Q: What does rev-vdW-DF2 on r2SCAN+rVV10 geometries give for one Bi atom on suspended single-layer 1H-WS2 with a pair of neighbouring V_S in the upper face (remark: not checked against measurements)?
A: The through-layer migration barrier for an atom landing on the upper face, relative to its landing site is 7.71 eV and the energy barrier for penetration through the sheet from below, measured from the landing site is 5.10 eV.

Task: estimate the r2SCAN+rVV10 result for an adsorbed copper cluster of 3 atoms on clean TaC(100) (lowest-energy 3D or upright configuration).
Answer: shortest Cu-Cu bond length in the cluster 2.29 angstrom, shortest adsorbate–C(surface) distance 1.87 angstrom, total Bader charge of the cluster -0.03 e, μ_spin(cluster), Hirshfeld 0.0 Bohr magnetons and adhesion energy relative to the free cluster frozen in its supported geometry (positive = bound) 5.13 eV

Q: What does DD-r2SCAN give for a F-for-O substitution complexed with a F-for-O substitution (F(O)–F(O)) in HfO2 (hafnium oxide) (Pca21, No. 29) (ground-state configuration in each charge state) (remark: the pair may not be bound; not checked against measurements)?
A: The (2+/0) charge transition level above the VBM is 5.67 eV, the pressure coefficient of the (+2/0) charge transition level with respect to the valence band edge is 3 meV/GPa and the pressure dependence of the (+2/0) level depth below EC, d(EC − ET)/dP is 8 meV/GPa.

Q: What does LAK on r2SCAN geometries give for an O atom (bonded to 3 In; 3.88 Å from the defect) at interstitial H (charge +1; as a hydroxyl; nearest metals In at 2.6 Å, In at 2.6 Å, Zn at 3.7 Å, Zn at 3.7 Å and Zn at 3.8 Å) in low-density amorphous structure of InGaZnO4 at 4.75 grams per cubic centimetre (remark: such values missed their lab check; a learned potential made the glass)?
A: The ¹⁷O quadrupole coupling C_Q (eQV_zz/h) is 5.18 MHz.